Computed values

LuGaB2O6 (R-3) was studied in HSE, where its a-axis length equals 4.728 angstrom and its lattice constant c equals 15.35 angstrom.
P incorporated on the Sb sublattice in calcium indium antimonide Ca4InSb (P4/mmm) (on 1 of 4 sublattice sites) was studied in r²SCAN, where its a-axis length equals 5.306 angstrom, its lattice constant c equals 7.427 angstrom, its mean distance between the dopant and its 8 nearest neighbours equals 3.177 angstrom and its atomic volume change ΔΩ/Ω0 equals -2.731 %.
Within r²SCAN, Cr incorporated on the Hf sublattice in hexagonal HfB2 (on 1 of 8 sublattice sites) is found to have an a-axis length of 3.119 angstrom, a lattice constant c of 3.449 angstrom, a mean distance between the dopant and its 12 nearest neighbours of 2.474 angstrom and an atomic volume change ΔΩ/Ω0 of -1.755 %.
Within r²SCAN, the titanium molybdenum nitride TiMoN (P4/nmm) is found to have an a-axis length of 3.057 angstrom and a lattice constant c of 7.603 angstrom.